Simulation summary

Q: What does PBE0-D3(BJ)//ωB97X-D3(BJ) give for the gas-phase dissociative electron attachment e⁻ + GeH2(NH3) → GeH2⁻ + NH3 (remark: not checked against measurements)?
A: The 0 K thermochemical limit for the reaction is -0.18 eV.

Task: estimate the r2SCAN-D4//ωB97X-D3(BJ) result for the gas-phase dissociative electron attachment e⁻ + GeMe3(OSiMe3) → GeMe3 + OSiMe3⁻ (remark: not checked against measurements).
Answer: 0 K thermochemical limit for the reaction 1.77 eV

Task: estimate the PBE0-D3(BJ)//ωB97X-D3(BJ) result for the loss of Cl⁻ from ZnHCl on gas-phase electron attachment to leave neutral ZnH (remark: not checked against measurements).
Answer: 0 K thermochemical limit for the reaction 1.03 eV

Q: What does r2SCAN-D4//ωB97X-D3(BJ) give for the gas-phase ion-pair formation e⁻ + AlH(CF3) → Al(CF3)⁺ + H⁻ + e⁻ (remark: not checked against measurements)?
A: The 0 K thermochemical limit for the reaction is 9.85 eV.

Q: What does PBE0-D3(BJ)//ωB97X-D3(BJ) give for the gas-phase dissociative ionization e⁻ + IrH(PF3)2 → IrH(PF3)⁺ + PF3 + 2 e⁻ (remark: not checked against measurements)?
A: The 0 K thermochemical limit for the reaction is 10.00 eV.

Task: estimate the B2GP-PLYP-D3(BJ)//ωB97X-D3(BJ) result for the gas-phase ion-pair formation e⁻ + SiH2(OEt) → SiH(OEt)⁺ + H⁻ + e⁻ (remark: not checked against measurements).
Answer: 0 K thermochemical limit for the reaction 9.96 eV

Task: estimate the B2GP-PLYP-D3(BJ)//ωB97X-D3(BJ) result for the gas-phase dissociative ionization e⁻ + SnMe2Cl2 → SnMe2Cl + Cl⁺ + 2 e⁻ (remark: not checked against measurements).
Answer: 0 K thermochemical limit for the reaction 16.90 eV

Task: estimate the PBE0-D3(BJ)//ωB97X-D3(BJ) result for the gas-phase dissociative electron attachment e⁻ + ZnMe(OPh) → ZnMe + OPh⁻ (remark: not checked against measurements).
Answer: 0 K thermochemical limit for the reaction 0.88 eV

Q: What does PBE0-D3(BJ)//ωB97X-D3(BJ) give for O⁺ fragment ion production via e⁻ + MoO2(OH) → MoO(OH) + O⁺ + 2e⁻ in the gas phase (remark: not checked against measurements)?
A: The 0 K thermochemical limit for the reaction is 19.93 eV.

Task: estimate the PBE0-D3(BJ)//ωB97X-D3(BJ) result for the gas-phase ion-pair formation e⁻ + SeHMe → SeMe⁺ + H⁻ + e⁻ (remark: not checked against measurements).
Answer: 0 K thermochemical limit for the reaction 11.31 eV

Task: estimate the B2GP-PLYP-D3(BJ)//ωB97X-D3(BJ) result for the gas-phase dissociative electron attachment e⁻ + BHMeCl → BMeCl⁻ + H (remark: not checked against measurements).
Answer: 0 K thermochemical limit for the reaction 3.85 eV

Q: What does CCSD(T)//ωB97X-D3(BJ) give for the gas-phase ion-pair formation e⁻ + C2HF → C2F⁺ + H⁻ + e⁻ (parent molecule: fluoroacetylene) (remark: not checked against measurements)?
A: The 0 K thermochemical limit for the reaction is 16.23 eV.

Q: What does B2GP-PLYP-D3(BJ)//ωB97X-D3(BJ) give for the OsF2⁻ + O dissociation channel of electron attachment to an isolated OsOF2 molecule (remark: not checked against measurements)?
A: The 0 K thermochemical limit for the reaction is 3.38 eV.

Q: What does ωB97M-V//ωB97X-D3(BJ) give for the gas-phase dissociative electron attachment e⁻ + In(dmae) → In⁻ + dmae (dmae: 2-dimethylaminoethoxo) (remark: not checked against measurements; an atom's spin-orbit lowering may be too small)?
A: The 0 K thermochemical limit for the reaction is 3.55 eV.

Task: estimate the B2GP-PLYP-D3(BJ)//ωB97X-D3(BJ) result for the polar dissociation of an isolated SiF3(OH) molecule to SiF2(OH)⁺ and F⁻ by electron impact (remark: not checked against measurements).
Answer: 0 K thermochemical limit for the reaction 11.82 eV

Task: estimate the B2GP-PLYP-D3(BJ)//ωB97X-D3(BJ) result for e + GaHCl2 → Cl + GaHCl+ + 2e (dissociative ionization, gas phase) (remark: not checked against measurements).
Answer: 0 K thermochemical limit for the reaction 11.81 eV